We ran HSE06 hybrid DFT on interstitial P in bixbyite In2O3 (Ia-3) (charge +5) (remark: rough, as an atom is too loosely held to be harmonic) and found that its P–O stretching force constant for the nearest O atom is 33.8 eV/Å² and its k_stretch(P–O) for the 2nd–4th closest O atoms to P is 30.9 eV/Å².
We ran rev-vdW-DF2 on the reaction Al(CH3)2Cl* → Al(CH3)2* + Cl* on Al-terminated θ-CuAl2(001) precovered with 2.2 dmap per nm² (1.83 nm² cell, dmap: 1-dimethylamino-2-propoxide) (remark: this method missed its lab check on clean surfaces' barriers; the surface itself rearranges; getting through the layer probably has a higher barrier) and found that its energy barrier for the surface reaction from the adsorbed initial state is 0.44 eV and its saddle-point energy with respect to the gaseous reactant is -0.90 eV.
When the ligand transfer F* + SiHCl(CH3)2 → Cl* + SiHF(CH3)2, which hands Cl to a top Zr atom (originally bonded to 6 F) on amorphous-phase ZrF4 (A = 1.39 nm² per surface cell) is calculated with rev-vdW-DF2//r2SCAN+rVV10 (remark: not checked against measurements; one site of one small amorphous model), the adsorption energy of the reactant in the initial state, negative when bound is -0.56 eV, the overall reaction energy, separated reactants to separated products is -0.08 eV, the energy change from the separated reactants to the products as adsorbed, desorption not included is -0.65 eV and the energy to desorb the gaseous product is 0.56 eV.
When outward diffusion of N at the Al-terminated NiAl(100) surface (1.5 N atoms/nm², from its most stable site 2.15 to 4.3 Å deep to that up to 2.15 Å deep) is calculated with rev-vdW-DF2 (remark: not checked against measurements; run without spin, though it may be magnetic), the overall energy barrier without zero-point correction is 0.38 eV, the ZPE correction to Ea is -0.01 eV and the prefactor of the rate constant at 300 °C is 6.7e+12 s⁻¹.